First-principles data

LiBaCl₃ in No. 74
functional: r²SCAN
total (electronic + ionic) dielectric constant: 13.6

KNa₂Ag₂Cl₅ in No. 139
functional: r²SCAN
total (electronic + ionic) dielectric constant: 11.8